Computed values

Q: What does harmonic transition-state theory on r2SCAN+rVV10//rev-vdW-DF2 give for CH$_{2}$CCHCC* dissociating to CH$_{2}$CCH* + C2* on Al/Cu-terminated η2 CuAl(001) in the b < c < a axis convention (remark: the same calculation in rev-vdW-DF2 missed its lab check on barriers; the surface itself rearranges)?
A: The lg(k$_{fwd}$/s⁻¹) at 200 °C is -4.7, the lg(k$_{fwd}$/s⁻¹) at 300 °C is -1.6, the lg(k$_{fwd}$/s⁻¹) at 400 °C is 0.5 and the log10 of the backward rate constant in site⁻¹ s⁻¹ at 300 °C and unit coverages is 2.6.